First-principles data

slab model of the orthorhombic Pca21 ZrO2 (101) surface (free-standing, 6 cation layers), polar axis c, with 3 H2O taken up on each face and 1 × (H⁺ taken off on the positive face and H⁺ added on the negative face) per 37 Å² cell by LDA on r²SCAN+rVV10 geometries (remark: not checked against measurements; sensitive to the arrangement of H) => vacuum level at the polarization's positive face minus that at its negative face -0.37 eV
a free-standing (011) film of 4 cation layers cut from polar orthorhombic (Pca21) Hf0.5Zr0.5O2, polar axis c, Hf and Zr in alternate planes, with 3 H2O taken up on each face and 1 × (H⁺ taken off on the positive face and H⁺ added on the negative face) per 37 Å² cell by HSE06 on r²SCAN+rVV10 geometries (remark: not checked against measurements; some molecules are loosely bound and turn easily; sensitive to the arrangement of H) => vacuum level at the polarization's positive face minus that at its negative face 0.33 eV
slab model of the orthorhombic Pca21 HfO2 (101) surface (free-standing, 8 cation layers), polar axis c, with 3 HCl taken up on each face per 36 Å² cell by r²SCAN on r²SCAN+rVV10 geometries (remark: not checked against measurements; it may have no barrier to the lower form; sensitive to the arrangement of H; only metastable) => vacuum level at the polarization's positive face minus that at its negative face -0.60 eV